First-principles data

[HSE06] tetragonal LaAg3Al intermetallic [I4mm, tetragonal], (100) slab, slab thickness = 8.6 Å (remark: doubtful: it includes the strain energy of another functional's geometry): surface energy per unit area = 0.90 J m-2